Calculations on Ti2Zn3Sn in I4/mmm with r2SCAN yield a density of 7.04 g/cm³, an energy above competing phases of 25 meV/atom, a cohesive energy of 3.11 eV/atom and a states at Fermi level of 0.48 per eV per atom.

Calculations on monoclinic Mg3Au2Al5 in C2/m, #12 with r2SCAN yield a volume of 18.1 Å³ per atom.

With r2SCAN, we obtain for Zn2ZrGeN4 in Pc a computed least direct gap of 2.06 eV.

Calculations on cubic In2Tc2O7 in Fd-3m, #227 with r2SCAN yield a net magnetic moment of 0.00 μB per atom.

With r2SCAN, with a whole hole, we obtain for monoclinic lithium alanate in P21/c, #14 (element: Al, hole: whole) a first inflection of the Al K edge with a whole hole of 1562.6 eV, a first peak of the Al K edge with a whole hole of 1563.3 eV, a cross-section at the first peak of the Al K edge with a whole hole of 0.330 Mb and a tallest peak of the Al K edge with a whole hole of 1563.3 eV.

Calculations on Th2TiWN6 in Fm-3m with HSE06 yield a computed least direct gap of 0.46 eV.

Calculations on tetragonal Nb2V5MnSiB4 in P4/mcc, #124 with r2SCAN yield a largest atomic moment of 1.27 μB, a magnetisation of 0.00 T, a size of the spin polarisation at Fermi level of 0.00 % and a lead of parallel spins over the best other order of -15 meV per magnetic atom.

Calculations on rhombohedral Cu3Sc5S4 in R-3m, #166 with r2SCAN yield a shear modulus of 47 GPa and a Young's modulus of 122 GPa.

With HSE06, we obtain for trigonal In5Al7O18 in P-31m, #162 a Young's modulus in HSE06 of 272 GPa, a shear modulus in HSE06 of 105 GPa and a bulk modulus of 213 GPa.

With r2SCAN, we obtain for monoclinic TcAu2Tl5 in C2/m, #12 a net magnetic moment of 0.00 μB per atom.

With r2SCAN+U, we obtain for monoclinic FeVO(PO4) in C2/c, #15 a density of 4.04 g/cm³ and an energy above competing phases of 5 meV/atom.

Calculations on Li3Ni10Mn2O16 in P2221 with r2SCAN+U yield a shear modulus of 91 GPa and a Young's modulus of 232 GPa.

Calculations on monoclinic SrCoPd in P21/m, #11 with r2SCAN yield a volume of 21.6 Å³ per atom.

With a learned potential, on a structure that the potential relaxed and DFT didn't, we obtain for monoclinic Pt3GeSe5 in P21, #4 a volume by a learned potential, on a structure that it relaxed and DFT didn't of 19.06 Å³ per atom, a formation energy by a learned potential, on a structure that it relaxed and DFT didn't of -0.300 eV per atom and an energy above rivals by a learned potential, on a structure that it relaxed and DFT didn't of 187 meV per atom.

Calculations on triclinic Hf2O3Se in P-1, #2 with r2SCAN+rVV10 yield a density of 8.85 g/cm³, an energy above competing phases of 74 meV/atom and a cohesive energy of 7.31 eV/atom.

Calculations on orthorhombic YMgIr2Zn2 in Imm2, #44 with r2SCAN yield a bulk modulus of 142 GPa.

Calculations on rhombohedral Sr4Ru2WO12 in R-3, #148 with r2SCAN yield a formation energy of -2.38 eV per atom.

Calculations on rhombohedral Pd3InAs3 in R-3m, #166 with a learned potential, on a structure that the potential relaxed and DFT didn't yield a volume by a learned potential, on a structure that it relaxed and DFT didn't of 17.94 Å³ per atom, a formation energy by a learned potential, on a structure that it relaxed and DFT didn't of -0.207 eV per atom and an energy above rivals by a learned potential, on a structure that it relaxed and DFT didn't of 268 meV per atom.

With r2SCAN+rVV10, we obtain for monoclinic Sc2SnSe5 in C2/m, #12 a density of 4.99 g/cm³, an energy above competing phases of 53 meV/atom, a cohesive energy of 4.52 eV/atom and a states at Fermi level of 0.27 per eV per atom.

Calculations on ZrTa2C2 in R-3m with r2SCAN yield a formation energy of -0.72 eV per atom.

With r2SCAN, we obtain for orthorhombic FeCr3O8 in Cmmm, #65 a largest atomic moment of 1.89 μB, a magnetisation of 0.42 T, a size of the spin polarisation at Fermi level of 100 % and a lead of parallel spins over the best other order of -83 meV per magnetic atom.

With r2SCAN, we obtain for monoclinic CuSc2O4 in C2/c, #15 a net magnetic moment of 0.00 μB per atom.

With r2SCAN, we obtain for trigonal ZnMo2O6 in P321, #150 a bulk modulus of 215 GPa.

With r2SCAN+U, we obtain for α-ferric fluoride a gain of a spin spiral over the lowest collinear order of 0.0 meV per magnetic atom, a share of a twist's cost that competing couplings take away of 10 %, an angle from collinear of the spiral's nearest spins that turn of 0.00 ° and a twist of the spin spiral of 0 ° per nm.